DFT results

gamma-H4NI; r2SCAN+D3(BJ); elastic constant C33: 26.13 GPa; elastic constant C44: 7.37 GPa; Poisson's ratio (Hill average): 0.244